Simulation summary

Hf₄TiC₂N₃ (#160) by rSCAN (remark: doubtful: it includes the strain energy of another functional's geometry) => formation energy -1.69 eV/atom